DFT results

Compound, Space group, System, Functional, Average displacement of first-nearest-neighbor atoms away from the defect site [angstrom], Maximum host-atom displacement Δr_max [angstrom]
monoclinic Ga5As3Sb2, "Cm, No. 8", "neutral antisite Ga on the Sb sublattice (Ga_{Sb}) (site 2 of 2), supercell size: 30 atoms", DFT-r2SCAN, -0.159, 0.181
tetragonal Fe6PtAu intermetallic, "P4/mmm, No. 123", "neutral antisite Au on the Fe sublattice (Au_{Fe}) (next to 8 Fe and 4 Pt), supercell size: 32 atoms", DFT-PBEsol, 0.070, 0.127
monoclinic PdNiGeSi, "P21/m, No. 11", "neutral antisite Ge on the Pd sublattice (Ge_{Pd}), supercell size: 32 atoms", DFT-PBEsol, 0.039, 0.317
HgTaO3, Pm-3m, "neutral Ta vacancy, 40-atom cell", DFT-PBE, 0.053, 0.497
orthorhombic lithium metasilicate (Li2SiO3), "Cmc21, No. 36", "neutral Li vacancy (V_{Li}), supercell size: 48 atoms", DFT-r2SCAN, 0.144, 0.197
monoclinic SiGe, "Cm, No. 8", "neutral Si vacancy (V_{Si}) (site 5 of 5), supercell size: 30 atoms", DFT-PBE, -0.192, 0.282
Ag6InSn, P4/mmm, "neutral In-on-Sn antisite, 32-atom cell", DFT-PBEsol, -0.010, 0.013
tetragonal lanthanum copper oxyselenide (LaCuOSe), "P4/nmm, No. 129", "neutral La vacancy (V_{La}), supercell size: 32 atoms", DFT-r2SCAN, 0.241, 0.241